DFT results

Formula  Space group  System  Theory  Result
ordered GaSe0.5S0.5  P-6m2, no. 187  uniaxially strained by -0.8% along [1-100]  PBE+D3(BJ)  hole mass (harmonic mean over directions) 0.294 m_e; energy relative to the unstrained cell 0.493 meV/atom; uniaxial stress, positive in tension -0.745 GPa
KZnLuH6  P3m1, no. 156  -  PBEsol  lowest optical phonon at the zone centre (negative if imaginary) -634.3 cm⁻¹